Computed values

hybrid DFT (HSE06) run on monoclinic ZrO2 (P21/c), C on O's site, charge +3, spin 1/2, on the O site with 3 Zr at a mean 2.09 Å, about C1 symmetry, nucleus: Zr with 6 O at 2.06 to 2.21 Å and 1 C at 2.33 Å, 2.33 Å from the atom with the most spin finished: atomic f spin population ρf (PAW sphere) = 0.002 electrons
optB88-vdW//rev-vdW-DF2 run on step in which adsorbed Ir(CH2CHCH2)(CO)3 and adsorbed O react to give adsorbed Ir(CO)3 and adsorbed CH2CH(CH2)O on Ir(111) (remark: this method puts whole depositions too far uphill; a bond is so stretched that an adsorbate may be little more than its pieces; a ligand is bound by another atom than usual) finished: ΔE_rxn (species adsorbed separately) = -0.14 eV
DFT (r2SCAN) run on cubic gallium monoarsenide (GaAs) (F-43m, no. 216), shear plane (111), shear direction [11-2], remaining stresses zero finished: bond distance r_Ga–As (bond with the largest elongation, shear strain 17.5%) = 2.482 Å, bond distance r_Ga–As (bond with the largest elongation, shear strain 21%) = 2.492 Å, bond distance r_Ga–As (bond with the largest elongation, shear strain 24.5%) = 2.504 Å, bond distance r_Ga–As (bond with the largest elongation, shear strain 28%) = 2.515 Å, bond distance r_Ga–As (bond with the largest elongation, shear strain 31.5%) = 2.525 Å, bond distance r_Ga–As (bond with the largest elongation, shear strain 35%) = 2.536 Å
DFT (r2SCAN) run on gallium zinc oxide (amorphous, 1 Ga per 2 Zn), Zn atom (bonded to 4 O; 2.99 Å from the defect) at interstitial H (charge +1; as a hydroxyl; nearest metals Zn at 2.3 Å, Ga at 2.4 Å, Ga at 2.8 Å, Zn at 3.0 Å and Zn at 3.1 Å) (remark: such values missed their lab check; a learned potential made the glass; includes a lasting rearrangement of the glass; the sign means little, as η is near 1) finished: ⁶⁷Zn quadrupole coupling constant (C_Q) = -27.7 MHz, asymmetry ηQ of the quadrupole coupling tensor = 0.90
RPBE run on AuAl (P21/m), off-center O on Au's site, the 2e Au site whose nearest neighbor is Al at 2.61 Å, cell with β = 92° (remark: not checked against measurements) finished: defect formation energy relative to the lowest-energy O site at the Au-rich limit where a native defect becomes spontaneous = 0.03 eV, defect formation energy relative to the lowest-energy O site at the Al-rich limit where a native defect becomes spontaneous = 0.03 eV, E_f − E_f,min for O sites at mid-range chemical potentials = 0.03 eV
DFT (r2SCAN) run on cubic nickel monoaluminide (NiAl) (Pm-3m, no. 221), free-standing (110) nanofilm (thickness 1.82 nm), number of atomic layers N = 9 (remark: this method missed its lab check on elements' work functions) finished: Φ = 4.86 eV
rev-vdW-DF2 run on decomposition CHCHCHCHC* → CHCCHCHC* + H* over Al-terminated γ-TiAl(110) (remark: this method missed its lab check; the surface itself rearranges) finished: reaction barrier measured from the adsorbed reactant = 1.41 eV
ωB97M(2)//PBE0-D3(BJ) run on the gas-phase reaction Ni(CO)2 → Ni(CO) + CO (remark: this method missed its lab check) finished: bond-breaking enthalpy at 298 K = 204.6 kJ mol⁻¹